Task: estimate the HSE06 result for C on O's site next to interstitial H in monoclinic HfO2 (P21/c) (on the O site with 3 Hf neighbours at a mean 2.08 Å, net spin 0 μB at charge +3 and 1 μB at charge +2, in a metastable form at charge +3) (remark: it has rearranged away from the named sites; one charge is never the lowest (negative U); from an extrapolated curve; such values missed their lab check).
Answer: ΔE_rel at q = +2, initial geometry q = +3 3.87 eV